DFT results

Ru7Al2 (P-3m1) by DFT (LDA) -> net magnetization 0.15 μ_B/atom
tetragonal MnNi (P4/mmm), lattice fixed to that of MnCu by DFT-HSE06 (remark: doubtful: the cells may be in different spin or electronic states, so their differences needn't come from the stated change) -> net magnetization 0.06 μ_B/atom
trigonal Hg₅MnSe₂Te₄ (P3m1) by rMGGAC (remark: not the ground state) -> net magnetization 0.42 μ_B/atom
orthorhombic IrRuPt₂O₈ (Immm) by DFT (LDA) -> net magnetization 0.01 μ_B/atom